| Formula | Space group | System | Functional | Remark | Result |
|---|---|---|---|---|---|
| Ca2Pd6Sb | C2/m | Co substituting for Pd (Co_Pd) (10-fold site), 1/24 substitution | r²SCAN | - | density of electronic states g(E) within roughly 0.4 eV on either side of the Fermi level 0.467 states/eV per atom; electron spin polarization in an energy window around E_F -1.76 %; net spin magnetisation per cell 1.992 μB; largest on-site spin moment 2.015 μB |
| Au4GeBi2 | P21/m | - | PBEsol | - | density of electronic states g(E) within roughly 0.4 eV on either side of the Fermi level 0.400 states/eV per atom |
| germanium-I | - | substitutional Br (Br_Ge), 1/54 substitution | PBEsol | - | density of electronic states g(E) within roughly 0.4 eV on either side of the Fermi level 0.134 states/eV per atom |
| AuAg8In3 | P3m1 | neutral antisite In on the Ag sublattice (In_Ag) (site 3 of 8), supercell size: 48 atoms | r²SCAN | doubtful | density of electronic states g(E) within roughly 0.4 eV on either side of the Fermi level 0.241 states/eV per atom |
| HfZr2S3Te3 | P1 | Cl substituting for S (Cl_S) (next to 2 Hf and 1 Zr), 1/12 substitution | rVV10 | - | density of electronic states g(E) within roughly 0.4 eV on either side of the Fermi level 0.268 states/eV per atom |
| TaNbGe | Pnma | - | HSE06 | - | density of electronic states g(E) within roughly 0.4 eV on either side of the Fermi level 0.302 states/eV per atom |
| hexagonal dicobalt phosphide | - | Au substituting for Co (Au_Co) (4-fold site), 1/18 substitution | r²SCAN | doubtful | density of electronic states g(E) within roughly 0.4 eV on either side of the Fermi level 0.594 states/eV per atom; electron spin polarization in an energy window around E_F -51.41 %; net spin magnetisation per cell 8.407 μB; largest on-site spin moment 1.394 μB |
| TaAl | I41/amd | Ge substituting for Al, 1 in 18 | HSEsol | - | density of electronic states g(E) within roughly 0.4 eV on either side of the Fermi level 0.440 states/eV per atom |
| SrRhAl4Si2 | P4/mmm | - | HSE06 | - | density of electronic states g(E) within roughly 0.4 eV on either side of the Fermi level 0.181 states/eV per atom |
| La2PtAs2 | P63/mmc | - | PBEsol | - | density of electronic states g(E) within roughly 0.4 eV on either side of the Fermi level 0.265 states/eV per atom |
| In5AlN3P3 | P3m1 | neutral F interstitial, 36-atom cell | r²SCAN | - | density of electronic states g(E) within roughly 0.4 eV on either side of the Fermi level 0.128 states/eV per atom |
| Zr6FeAs2 | P31m | Ge substituting for As, 1 in 6 | mBEEF | - | density of electronic states g(E) within roughly 0.4 eV on either side of the Fermi level 0.925 states/eV per atom |
| Ti3C2Si | P63/mmc | Mo substituting for Si, 1 in 8 | HISS | - | density of electronic states g(E) within roughly 0.4 eV on either side of the Fermi level 0.267 states/eV per atom |
| Y2Rh3PdIn2 | P3m1 | - | r²SCAN | - | density of electronic states g(E) within roughly 0.4 eV on either side of the Fermi level 0.576 states/eV per atom |
| PdCuIn4 | I422 | - | HSE06 | - | density of electronic states g(E) within roughly 0.4 eV on either side of the Fermi level 0.330 states/eV per atom |
| ordered Hf0.25Zr0.75Se1.5Te0.5 | P3m1 | S substituting for Se (S_Se) (site 2 of 6), 1/24 substitution | r2SCAN+D3(BJ)+SOC | - | density of electronic states g(E) within roughly 0.4 eV on either side of the Fermi level 0.166 states/eV per atom |
| Cu2MnGaSe4 | I-42m | neutral antisite Ga on the Mn sublattice (Ga_Mn), supercell size: 32 atoms | r2SCAN+rVV10 | - | density of electronic states g(E) within roughly 0.4 eV on either side of the Fermi level 0.387 states/eV per atom; electron spin polarization in an energy window around E_F 45.38 %; net spin magnetisation per cell 12.04 μB; largest on-site spin moment 4.265 μB |
| LaGa2 | Cmmm | at a (11-20) biaxial strain of -2.4% | MS2 | - | density of electronic states g(E) within roughly 0.4 eV on either side of the Fermi level 0.633 states/eV per atom |
| La2Zn3InAl4 | P-4m2 | - | LDA | - | density of electronic states g(E) within roughly 0.4 eV on either side of the Fermi level 0.252 states/eV per atom |
| MgPtSi | Pnma | Sn substituting for Si (Sn_Si), 1/16 substitution | r2SCAN+D3(BJ)+SOC | - | density of electronic states g(E) within roughly 0.4 eV on either side of the Fermi level 0.283 states/eV per atom |
| In5N2As3 | Imm2 | S substituting for As (S_As) (site 1 of 2), 1/9 substitution | HSE06 | - | density of electronic states g(E) within roughly 0.4 eV on either side of the Fermi level 0.098 states/eV per atom |
| CrB-type manganese monoboride | - | - | r²SCAN | - | density of electronic states g(E) within roughly 0.4 eV on either side of the Fermi level 0.352 states/eV per atom; electron spin polarization in an energy window around E_F 7.80 %; largest on-site spin moment 2.234 μB |
| BaCaMgAu2 | I-4m2 | Ag substituting for Mg (Ag_Mg), 1/5 substitution | PBEsol | - | density of electronic states g(E) within roughly 0.4 eV on either side of the Fermi level 0.593 states/eV per atom |
| Y5Sn3 | P63/mcm | Sb substituting for Sn, 1 in 12 | BEEF-vdW | - | density of electronic states g(E) within roughly 0.4 eV on either side of the Fermi level 0.721 states/eV per atom |